Simulation summary

crystal  space group  functional  remark  compression modulus [GPa]  expt.
trigonal zinc silicon nitride  P3m1, #156  optB88-vdW  -  159  -
orthorhombic Li2CdSiO4  Pmn2_1, #31  DFT-PBEsol  -  86  -
trigonal SnGe7Si4  P3m1, #156  GFN1-xTB (tight binding)  -  72  -
orthorhombic ordered ZnS0.4Se0.4Te0.2  Imm2, #44  Stillinger-Weber (force field)  -  87  -
triclinic ordered Ga2Al0.5In0.5ScO6  P1, #1  DFT-PBEsol  -  152  -
orthorhombic ordered Li4Si0.5Ge0.5O4  Amm2, #38  rigid-ion Morse (force field)  -  115  -
Sr2TiMnO6  P4/mmm  SevenNet-l3i5+D3(BJ) (machine-learned potential)  not the ground state  135  -
CdPbSe2  P4/mmm  DFT-PBE  -  51  -
spinel Sc2MgS4  -  PET-OMAD-S (machine-learned potential)  -  71  -
diamond cubic Si  Fd-3m  Tersoff (force field)  -  99  bulk modulus 97.8 GPa (single crystal, 293 K, from single-crystal elastic constants)
trigonal Cs3P2Br9  P-3m1, #164  SevenNet-0 (machine-learned potential)  -  5  -
trigonal Pb3Si2GeC6  P31m, #157  DFT-r2SCAN  -  142  -